Formula	Symmetry	Method	Remark	Result
ordered Mg₀.₄Zn₀.₆Se₀.₈Te₀.₂	R3m	PBEsol	-	hole eff. mass (directional harmonic avg.) 0.402 m0; VRH shear modulus G 18.16 GPa; isotropic Young's modulus in the Voigt–Reuss–Hill (VRH) scheme 48.88 GPa; second-order elastic constant C11 84.09 GPa; second-order elastic constant C12 37.50 GPa
K₂GaF₅	P4/mmm	r²SCAN	without LO-TO splitting	highest optical phonon frequency at Γ 541 cm^-1
SrPbBrCl3	Pmm2	r²SCAN	-	cell volume per atom 29.9 Å3/atom
double perovskite MgLa₂GeO₆	-	HSE06	-	calculated min. direct gap 6.304 eV
Ba₃Ga₂WO₉	P3̄m1	HISS+SOC	-	calculated bandgap 4.57 eV
La2FeZnO6	R-3	PBEsol	-	D(E) averaged from about 0.2 eV below to about 0.2 eV above EF 0.562 states/eV per atom; spin polarization ratio near the Fermi energy -99.96 %; largest atomic spin magnetic moment 1.639 Bohr magnetons
Rh₂Cd₃In	Fmmm	PBEsol	-	D(E) averaged from about 0.4 eV below to about 0.4 eV above EF 0.364 states/eV per atom; VRH shear modulus G 49.47 GPa; isotropic Young's modulus in the Voigt–Reuss–Hill (VRH) scheme 128.5 GPa; frequency of the highest optical mode at Γ in the computed cell 239.3 cm^-1; mixing energy relative to RhIn₂ and RhCd₂ in the I4/mcm structure -40.18 meV/atom; νH 0.299
Cu2GaBSe4	I-4	PBEsol	-	bulk modulus B 84 GPa